According to TPSS, SnSi5 [P3m1] ((0001)-plane biaxial strain: -1.2%) has a mean atomic volume of 22.1 Å³ per atom. According to PET-OMat-S (machine-learned potential), Zr3Ag3In2 [Pmm2] (remark: doubtful: it relaxed to a cell whose proportions differ from the given one's by over 8%) has a heat of formation of -0.07 eV atom⁻¹.